- Sc5RhAu4 (P4/mmm, #123), neutral gold vacancy (V_Au) (14-fold site), 40-atom simulation cell, with respect to the elemental phases: rMS-RPBEl (remark: doubtful: it includes the strain energy of another functional's geometry) defect formation energy 2.16 eV
- Ir2RhGa6 (P-3m1, #164), neutral iridium vacancy (V_Ir), 36-atom simulation cell, with respect to the elemental phases: WC (remark: doubtful: it includes the strain energy of another functional's geometry) defect formation energy 1.25 eV
- IrPt4Pd3 (C2/m), neutral Pd vacancy (next to 4 Pd and 8 Pt), 32-atom cell, from the pure elements: optB88-vdW (remark: doubtful: it includes the strain energy of another functional's geometry) defect formation energy 0.99 eV
- CaPd6In6 (C2/m, #12), neutral palladium on the indium site (Pd_In) (14-fold site), 26-atom simulation cell, with respect to the elemental phases: r2SCAN+SOC (remark: doubtful: it includes the strain energy of another functional's geometry) defect formation energy 0.57 eV